{"compound": "3R-MoS2", "space_group": "R3m", "system": "As_Mo center", "method": "DD-RSH-CAM", "dNN(As–S) at q = 0 [Å]": 2.41, "displacement of As from the lattice site in charge state 0 [Å]": 0.04, "dNN(As–S) at q = -1 [Å]": 2.41, "displacement of As from the lattice site in charge state -1 [Å]": 0.04}
{"compound": "cyclo[CH(SiCl)CHCHCHCH] adsorbed on Si-terminated ZrSi2(021) (axes c < a < b)", "method": "rev-vdW-DF2", "remark": "this method missed its lab check", "formation energy relative to HCl(g), SiH4(g), CH4(g) and H2(g) [eV]": 3.89}
{"compound": "cobalt-doped ZrO2 in the polar Pca2_1 phase, Co on 6.25% of cation sites with compensating V_O on 3.12% of O sites", "system": "cell and ions relaxed to zero stress, single Zr30Co2O62 SQS cell, single-domain state, 1 along the long axis, 3 along P measured from the fluorite phase", "method": "r²SCAN+rVV10", "remark": "not checked against measurements", "elastic tensor component C44 [GPa]": 74, "elastic tensor component C55 [GPa]": 70, "elastic tensor component C66 [GPa]": 104}
{"compound": "Zr-doped rutile TiO2 (1 Zr replacing Ti in 8 formula units)", "system": "coherent (110) epilayer on IrO2, space group P1, axes referred to the ideal rutile cell, a ≤ b", "method": "LDA", "remark": "the same calculation in PBEsol on the r2SCAN+rVV10 structure missed its lab check; for one orientation of the dopants", "a-axis high-frequency permittivity ε∞": 7.29, "b-axis optical permittivity": 7.30, "cc component of the high-frequency dielectric tensor ε∞": 7.88}
{"compound": "HfO2(-111) (monoclinic, fluorinated, 18.3 F/nm²)", "system": "one impact of a neutral 50 eV Ar atom, incident along the normal, aimed at a point 0.1 Å from the middle of the widest gap between the top atoms, on a line that passes 1.73 Å from F 1.0 Å above the top and 1.85 Å from F 0.3 Å above the top, slab at 0 K, depths below the host's highest atom, negative above it", "method": "r²SCAN molecular dynamics", "remark": "one trajectory, not a mean", "instantaneous projectile kinetic energy (t = 25.2 fs) [eV]": 9.05, "instantaneous projectile kinetic energy (t = 31.8 fs) [eV]": 20.69, "instantaneous projectile kinetic energy (t = 38.7 fs) [eV]": 15.33, "instantaneous projectile kinetic energy (t = 46.1 fs) [eV]": 14.33, "instantaneous projectile kinetic energy (t = 61.5 fs) [eV]": 14.29, "instantaneous projectile kinetic energy (t = 69.3 fs) [eV]": 14.24}
{"compound": "the aqueous reaction CH3COOH + Si(OH)2(OSiH3)2 → Si(OH)2(OSiH3)(OC(O)(CH3)) + SiH3(OH)", "system": "undissociated molecules at 1 mol/L in pure water, no explicit solvent", "method": "PBE0-D3(BJ)/SMD//B3LYP-D4", "remark": "checked against only a few measurements", "G(products) − G(reactants) at 25 °C [kJ mol⁻¹]": 30.5}
{"compound": "(110) facet of CoAl, Al/Co-terminated, with adsorbed N(CH3)2", "system": "slab cell with a surface area of 0.91 nm²", "method": "optB88-vdW//rev-vdW-DF2", "remark": "not checked against measurements; the surface itself rearranges; at best metastable in rev-vdW-DF2; a forced packing, past saturation; lies above a mixture of thinner and denser layers in rev-vdW-DF2", "adlayer formation energy per adsorbate at 7.7 nm⁻², from CH4(g), NH3(g) and H2(g) [eV]": 3.11}
{"compound": "(110)-oriented silicon terminated with one hydrogen per topmost surface atom", "system": "reaction Si-H* + PH2(tBu) → Si-PH2* + isobutane (PH2(tBu) = (tert-butyl)phosphine), surface cell area 1.25 nm², p = 10 Pa", "method": "transition-state theory on rev-vdW-DF2//r²SCAN+rVV10", "remark": "this method missed its lab check on sticking probabilities; from a constrained structure, not a true saddle; with estimated vibrations", "log k (base 10, k in s⁻¹) for the surface reaction from the adsorbed state at 250 °C": -19.7}
{"compound": "SiI4 adsorbed on Si0.5Ge0.5(100)-(2×1), with one H on each dimer atom", "system": "coverage 0.82 per nm², intact", "method": "HSE06-D3//r²SCAN+rVV10", "remark": "not checked against measurements; one random arrangement of the alloy", "E_slab+ads − E_slab − E_ads,free [eV]": -0.80}
{"compound": "HfO2 + 6.25 at.% Sn (cation basis), orthorhombic Pbca, antipolar", "system": "σ = 0, single SQS configuration, Hf30Sn2O64", "method": "GGA-PBEsol", "remark": "not checked against measurements", "shortest cell edge in the pseudocubic setting [Å]": 4.992, "second-longest pseudocubic lattice parameter [Å]": 5.047, "longest edge of the pseudocubic cell [Å]": 5.217}
{"compound": "regular Al-O bond near the interface of Al2O3 on Al0.25Ga0.75N(0001)", "system": "1.6 Å into the amorphous Al2O3 from interface 1, the Ga face, (0001), of Al0.25Ga0.75N against Al2O3, total charge 0, reaction: among the atoms of Al-O + HF, a step that breaks O-Al, Al-F, O-H and Al-F and forms O-H, O-Al, Al-F and Al-F", "method": "HSE06 + transition-state theory with a kT/h prefactor", "remark": "one path at one site in one model; a more direct path may be much lower; not checked against measurements", "common logarithm of the forward rate coefficient in s⁻¹, with zero-point correction, at 125 °C": -17.2, "common logarithm of the forward rate coefficient in s⁻¹, with zero-point correction, at 400 °C": -4.7, "base-10 logarithm of the reverse rate constant (s⁻¹) including zero-point energy at 125 °C": 9.1, "base-10 logarithm of the reverse rate constant (s⁻¹) including zero-point energy at 400 °C": 10.9}
{"compound": "tetragonal-phase (P4mm) KNbO3(001) with NiO2-terminated LaNiO3(001) top and bottom contacts shorted together", "system": "17 cation planes thick, ending in KO, cubic perovskite LaNiO3 strained to fit the film, abrupt single-domain model, planes counted from the interface that the polarization points away from", "method": "r²SCAN+rVV10", "remark": "not checked against measurements", "LDOS at EF (cation plane 7) [per eV per cation]": 0.0013, "LDOS at EF (cation plane 8) [per eV per cation]": 0.00023, "LDOS at EF (cation plane 9) [per eV per cation]": 0.00031, "LDOS at EF (cation plane 10) [per eV per cation]": 0.00012, "LDOS at EF (cation plane 11) [per eV per cation]": 4.2e-05, "LDOS at EF (cation plane 12) [per eV per cation]": 0.00055}
{"compound": "the reaction Ti(N(CH3)2)2(NH3)* → Ti(HN(CH3)2)(N(CH3)2)(NH2)* on N/Ti-terminated TiN(100)", "method": "r²SCAN+rVV10//rev-vdW-DF2", "remark": "this method puts whole depositions too far uphill", "ΔrE for separately adsorbed species [eV]": -0.06}
{"compound": "Co", "space_group": "Fm-3m", "system": "freestanding 1.21 nm (100) film, 7 ML thick", "method": "RPBE on rescaled PBEsol geometries", "remark": "this method missed its lab check on elements' work functions", "work function Φ [eV]": 4.37}
{"compound": "baddeleyite (ZrO2)", "system": "(Ge_Zr + O_i) complex, most stable geometry for each charge state", "method": "DD-r²SCAN", "remark": "not checked against measurements", "ΔV_rel (q = +1, EF = EV) [Å^3]": 0.5, "ΔV_rel (q = +1, EF = EC) [Å^3]": 0.8}
{"compound": "O on N's site beside a vacancy of N in free-standing monolayer h-BN", "method": "HSE06", "remark": "the conduction band edge is a weakly bound state; a charge is only barely stable; such values missed their lab check", "charge-state transition level (2+/+) under the CBM [eV]": 5.62}
{"compound": "three-layer MoSe2/WSe2/MoSe2 van der Waals heterostructure with the bottom-to-top stacking sequence AbA BaB AbA", "system": "registry given bottom first, anions in caps, strained to a shared lattice constant a", "method": "r²SCAN+rVV10", "remark": "not checked against measurements", "net electron transfer from layer 1 to the overlying layer 2 [×10¹² cm⁻²]": -1.13, "net electron transfer from layer 2 to the overlying layer 3 [×10¹² cm⁻²]": 1.13}
{"compound": "the gas-phase dissociative ionization e⁻ + Ni(CO)3(thf) → Ni(CO)3 + THF⁺ + 2 e⁻", "system": "thf: tetrahydrofuran", "method": "ωB97M-V//ωB97X-D3(BJ)", "remark": "not checked against measurements", "reaction threshold energy from thermochemistry at 0 K [eV]": 9.59}
{"compound": "AlAs", "system": "Na_Al center", "method": "DD-RSH-CAM", "charge-state transition level (+/0) referenced to the VBM [eV]": 0.48, "charge-state transition level (+/0) under the CBM [eV]": 1.76, "charge-state transition level (0/-) referenced to the VBM [eV]": 0.74, "charge-state transition level (0/-) under the CBM [eV]": 1.50, "charge-state transition level (-/2-) referenced to the VBM [eV]": 1.09, "charge-state transition level (-/2-) under the CBM [eV]": 1.14}
{"compound": "inward diffusion of C at the Ru(10-10) surface", "system": "1.4 C atoms/nm², from its most stable site on the surface to that up to 2.15 Å deep", "method": "r²SCAN+rVV10 + harmonic transition-state theory on rescaled rev-vdW-DF2 geometries and vibrations", "remark": "a lower route may have been missed", "log₁₀(k/s⁻¹) at 200 °C": 2.4, "log₁₀(k/s⁻¹) at 300 °C": 4.2, "log₁₀(k/s⁻¹) at 400 °C": 5.5}
{"compound": "HCN on the Mo/Si-terminated (110) surface of tetragonal MoSi2", "method": "detailed balance with unit sticking on RPBE//rev-vdW-DF2", "remark": "the same calculation in rev-vdW-DF2 missed its lab check on binding energies", "base-10 logarithm of the desorption rate constant in s⁻¹ at 200 °C": 2.3, "base-10 logarithm of the desorption rate constant in s⁻¹ at 300 °C": 5.0, "base-10 logarithm of the desorption rate constant in s⁻¹ at 400 °C": 6.8}
{"compound": "isolated system of one neutral bromine atom and one neutral lutetium atom", "system": "lowest-lying electronic state obtained", "method": "scalar-relativistic r²SCAN", "energy of the next electron configuration found above the lowest at 1.4 Å separation [eV]": 0.26, "energy of the next electron configuration found above the lowest at 1.5 Å separation [eV]": 0.63, "energy of the next electron configuration found above the lowest at 1.6 Å separation [eV]": 0.83}
{"compound": "InGaZnO4 (amorphous, quench rate = 3 K/ps)", "system": "O atom (bonded to 1 In, 1 Ga and 2 Zn; 3.23 Å from the defect) at interstitial H (charge -1; as H on metal; nearest metals Zn at 1.8 Å, In at 2.0 Å, In at 2.4 Å, Ga at 2.7 Å and Ga at 2.7 Å)", "method": "HSE06 on r²SCAN geometries", "remark": "such values missed their lab check; a learned potential made the glass; usually not the lowest form at this charge", "NQCC C_Q for ¹⁷O [MHz]": 3.59}
{"compound": "an isolated pair of neutral Sr and Mo atoms", "system": "lowest electronic state found, relative to the separate atoms", "method": "scalar-relativistic ωB97M-V", "remark": "not checked against measurements", "energy relative to the separated atoms at R = 0.3 Å [eV]": 9804.9, "energy relative to the separated atoms at R = 0.4 Å [eV]": 4657.0, "energy relative to the separated atoms at R = 0.45 Å [eV]": 3336.2, "energy relative to the separated atoms at R = 0.5 Å [eV]": 2380.2, "energy relative to the separated atoms at R = 0.6 Å [eV]": 1310.0, "energy relative to the separated atoms at R = 0.7 Å [eV]": 786.4}
{"compound": "amorphous In-Ga-Zn oxide (In:Ga:Zn = 3:1:2)", "system": "In atom (bonded to 6 O; to 5 O without the defect; 2.71 Å from the defect) at interstitial H (charge +1; as a hydroxyl; nearest metals In at 2.6 Å, In at 2.6 Å, In at 2.7 Å, In at 3.1 Å and In at 3.3 Å)", "method": "LAK on r²SCAN geometries", "remark": "such values missed their lab check, which had only other elements; a learned potential made the glass", "¹¹⁵In NMR quadrupolar coupling parameter C_Q [MHz]": 142}
{"compound": "beta-Ga2O3", "system": "(Li_Ga + N_O) complex, q = 0, 6-coordinate Ga and 3-coordinate O sites, point group C1", "method": "HSE06 at r²SCAN's lattice", "d(N–O) at the defect [Å]": 1.349, "average Li–O bond length over 2 bonds to the defect Li [Å]": 1.957}
{"compound": "amorphous In-Ga-Zn-O (In:Ga:Zn = 10:1:1)", "system": "O atom (bonded to 2 In, 1 Ga and 1 Zn; to 2 In and 1 Ga without the defect; 2.00 Å from the defect) at interstitial H (charge -1; as a hydroxyl; nearest metals Ga at 2.4 Å, In at 2.4 Å, Zn at 2.6 Å, In at 2.8 Å and In at 3.1 Å)", "method": "HSE06 on r²SCAN geometries", "remark": "such values missed their lab check; a learned potential made the glass; metals trap two of the electrons, and in HSE06 such forms are almost never as stable as charge +1; includes a lasting rearrangement of the glass", "NQCC C_Q for ¹⁷O [MHz]": 2.93}
{"compound": "Sr-Ge co-doped wurtzite AlN with 8.33% Sr and 8.33% Ge on the cation sites", "system": "zero stress, single Al40Sr4Ge4N48 SQS, monodomain state", "method": "r²SCAN+rVV10", "piezoelectric tensor component e33 at fixed internal coordinates [C/m²]": -0.47, "ion-relaxation contribution to e33 [C/m²]": 1.79, "clamped-ion elastic constant C33 [GPa]": 434}
{"compound": "clean (110) facet of W", "system": "reaction Ru(dmbd)(CO)3 → Ru(dmbd)(CO)2* + CO* (Ru(dmbd)(CO)3 = tricarbonyl(2,3-dimethylbutadiene)ruthenium), surface cell area 1.13 nm², p = 10 Pa", "method": "transition-state theory on r²SCAN+rVV10", "remark": "this method missed its lab check on sticking probabilities", "log10 of the first-order pre-exponential factor for reaction of the adsorbed species in s⁻¹ at 250 °C": 13.0, "log k (base 10, k in s⁻¹) for the surface reaction from the adsorbed state at 250 °C": 9.7}
{"compound": "loss of the CH3C(O)CC(CH3)O ligand from adsorbed Ir(CH3C(O)CC(CH3)O)(CO)2, giving Ir(CO)2* + CH3C(O)CC(CH3)O*, on Ir(211)", "method": "harmonic transition-state theory on RPBE//rev-vdW-DF2", "log10 of the rate constant of the forward reaction in s⁻¹ at 200 °C": 9.0, "log10 of the rate constant of the forward reaction in s⁻¹ at 300 °C": 9.6, "log10 of the rate constant of the forward reaction in s⁻¹ at 400 °C": 10.0, "300 °C reverse rate constant per site at unit coverages, log10(k/s⁻¹)": 1.8}
{"compound": "a-HfO2/a-In2O3 stack", "system": "O atom (bonded to 3 In at 2.07 to 2.34 Å and 1 Hf at 2.23 Å; 0.9 Å into the amorphous In2O3 from the interface) in a stack", "method": "r²SCAN ΔSCF on HSE06 geometries", "remark": "atoms' shifts narrowly missed their lab check; one small model of the interface", "O 1s chemical shift from the average binding energy in the bulk-like region of the amorphous In2O3 [eV]": 0.05}
{"compound": "SiO2 on (110) silicon", "system": "Si dangling bond (backed by three Si, a centre of the Pb family) near the interface, 0.9 Å on the silicon side of interface no. 2", "method": "HSE06", "remark": "one site in one model", "spin-only total magnetic moment of the supercell, charge state -1 [μB]": 0.00, "shortest bond length of the Si atom, to Si, charge state -1 [Å]": 2.296, "IAO partial charge on Si (charge state -1) [e]": -0.39}